{"formula": "periclase (MgO)", "case": "Ag_{Mg} center, charge 0, spin 1/2, about D4h symmetry, nucleus: Mg with 6 O at 2.08 to 2.10 Å, 4.22 Å from the atom with the most spin, mean of 2 alike", "xc": "HSE06", "remark": "the isotropic part lacks core polarization", "magnesium-25 hyperfine interaction along the principal axis of weakest coupling [MHz]": -1.96, "²⁵Mg HFC principal component A_ii (middle in magnitude) [MHz]": -1.96, "largest-magnitude principal value of the ²⁵Mg hyperfine tensor [MHz]": -3.39}